Calculated properties

According to HLE17, Pb2NbIrO6 (P4/mmm, no. 123) (P4/mmm-type order, 33% pairs of dissimilar atoms) has a calculated bandgap energy of 0.0 eV.

At the PBEsol level, RhAuCu4 (Pmmm, no. 47) ((001) in-plane biaxial strain of +3%, no out-of-plane cell relaxation) shows a calculated bandgap energy of 0.0 eV.